Task: estimate the r2SCAN meta-GGA result for the Σ5 (210)[001] symmetric tilt grain boundary in rock-salt TiN.
Answer: nearest-neighbor N-N distance (shortest) 2.89 Å, closest N-Ti approach 1.94 Å and nearest-neighbor Ti-Ti distance (shortest) 2.89 Å